According to HSE06 on r2SCAN geometries, an O atom (bonded to 3 In at 2.04 to 2.19 Å) in a-InGaZnO₄ at a low density of 5.53 g/cm³ (quenched sample no. 3, free of defects) (remark: such values missed their lab check; a learned potential made the glass) has a ¹⁷O C_Q of 5.20 MHz.